With HSE06, we obtain for La3YLu2O9 [P3m1] (+1% uniaxial strain along [0001]) a lattice constant a of 3.764 Å, a lattice constant c of 18.05 Å, a density of 7.496 g/cm³, a mean distance to the nearest neighbour of 2.323 Å, a shortest distance from Lu to its first shell of neighbours of 2.189 Å and a longest distance from Lu to its first shell of neighbours of 2.227 Å. Calculations on monoclinic NbNO2F6 [C2/m, monoclinic] (at 1 GPa) with r²SCAN+D3(BJ) (remark: doubtful) yield a lattice constant a of 8.725 Å, a lattice constant b of 5.882 Å, a lattice constant c of 4.910 Å, a mean distance to the nearest neighbour of 1.671 Å, a longest distance from F to its first shell of neighbours of 1.909 Å and a change in volume of -4.551 %.